At the r²SCAN level, SnRuLa$_{2}$ (Pnma) shows an energy of formation of -0.57 eV per atom.

At the r2SCAN+rVV10 level, Bi6TeO12 (R-3) shows an energy of formation of -1.34 eV per atom.

At the r2SCAN+rVV10 level, InZn$_{2}$AgTe$_{4}$ (I-42m) shows an energy of formation of -0.42 eV per atom.

According to r2SCAN+rVV10, AgCs$_{6}$I$_{5}$ (P-3m1) has an energy of formation of -1.47 eV per atom.